Calculated properties

Formula, Symmetry, System, Functional, Remark, Defect formation enthalpy ΔHf [eV]
orthorhombic Zn3S2Te, #44, "neutral sulfur-on-tellurium antisite, 30-atom host supercell, chemical potentials taken from the elemental phases", LDA, doubtful: it includes the strain energy of another functional's geometry, -0.53
tetragonal intermetallic Y2ScZn, #99, "neutral carbon interstitial, 32-atom host supercell, chemical potentials taken from the elemental phases", r²SCAN, -, -1.44
NaCl-type InAs, -, "neutral indium vacancy, 32-atom supercell, As-rich conditions", PBEsol, doubtful, 1.50
tetragonal intermetallic ZrIr2In, #123, "neutral zirconium vacancy, 32-atom host supercell, chemical potentials taken from the elemental phases", r2SCAN+SOC, -, 2.82
tetragonal intermetallic YAlSn2, #123, "neutral yttrium-on-tin antisite, 32-atom host supercell, chemical potentials taken from the elemental phases", AM05, doubtful: it includes the strain energy of another functional's geometry, -0.19
tetragonal La2O (lanthanum oxide), #123, "neutral hydrogen interstitial, 24-atom supercell, La-rich conditions", r2SCAN+rVV10, -, -0.79
tetragonal intermetallic PdAu2In, #119, "neutral indium vacancy, 32-atom host supercell, chemical potentials taken from the elemental phases", PET-MAD-S 1.6 (machine-learned potential), -, 1.63
orthorhombic intermetallic TiNi2CuAl2, #38, "neutral copper-on-titanium antisite, 24-atom host supercell, chemical potentials taken from the elemental phases", HSE06, doubtful: it includes the strain energy of another functional's geometry, -0.10
orthorhombic intermetallic Ag5In2Sn, #47, "neutral silver-on-tin antisite, 32-atom host supercell, chemical potentials taken from the elemental phases", SOGGA11, doubtful: it includes the strain energy of another functional's geometry, -0.33
tetragonal intermetallic MgScIr4Ga2, #123, "neutral magnesium vacancy, 32-atom host supercell, chemical potentials taken from the elemental phases", SevenNet-l3i5 (machine-learned potential), -, 2.28
Sc3Cu2Al, P4/mmm, "neutral Al-on-Cu antisite, 24-atom cell, from the pure elements", rev-vdW-DF2, doubtful: it includes the strain energy of another functional's geometry, -0.21
cubic Ti4Co7Ge6 (titanium cobalt germanide), #229, "neutral germanium vacancy, 34-atom host supercell, chemical potentials taken from the elemental phases", LDA, doubtful: it includes the strain energy of another functional's geometry, 3.26
Ti4ZnInN2, P-6m2, "neutral In vacancy, 32-atom cell, from the pure elements", r²SCAN, -, 2.18
cubic RaHfO3 (radium hafnium oxide), #221, "neutral radium-on-hafnium antisite, 35-atom host supercell, chemical potentials taken from the elemental phases", rMS-RPBEl, doubtful: it includes the strain energy of another functional's geometry, 11.46
tetragonal intermetallic Ca2Ag3Ga4Al, #115, "neutral oxygen interstitial, 30-atom host supercell, chemical potentials taken from the elemental phases", SevenNet-0 (machine-learned potential), -, -2.99
Li2MgMnF6, R3, "neutral Mg-on-Mn antisite, 40-atom cell, from the pure elements", r²SCAN, -, -2.75
tetragonal Rb5CoTeO2, #123, "neutral rubidium vacancy (10-fold site), 36-atom host supercell, chemical potentials taken from the elemental phases", r²SCAN, -, 0.98
cubic intermetallic Ti6PtAu, #200, "neutral titanium vacancy, 32-atom host supercell, chemical potentials taken from the elemental phases", MS0, doubtful: it includes the strain energy of another functional's geometry, 2.64
triclinic SiO2, #1, "neutral iron interstitial, 48-atom supercell, O-rich conditions", PBEsol, -, 5.41
orthorhombic Ti3Pt3GeSi2, #44, "neutral titanium vacancy (site 1 of 2), 36-atom host supercell, chemical potentials taken from the elemental phases", SevenNet-l3i5 (machine-learned potential), -, 2.86
trigonal Hf2ZrS4Se2, #156, "neutral hafnium self-interstitial, 36-atom host supercell, chemical potentials taken from the elemental phases", HSE06+D3(BJ), doubtful: it includes the strain energy of another functional's geometry, -1.64
orthorhombic Sc4TeSe3, #47, "neutral selenium vacancy (site 1 of 2), 32-atom host supercell, chemical potentials taken from the elemental phases", OFR2, doubtful: it includes the strain energy of another functional's geometry, 3.96
trigonal CdGa2SiO6, #164, "neutral oxygen vacancy (next to 3 Si), 40-atom host supercell, chemical potentials taken from the elemental phases", HSE06, doubtful: it includes the strain energy of another functional's geometry, 6.22
orthorhombic intermetallic Mo4NiCuAl10, #47, "neutral molybdenum-on-aluminum antisite (next to 8 Al and 4 Mo), 32-atom host supercell, chemical potentials taken from the elemental phases", PBEsol, -, 1.29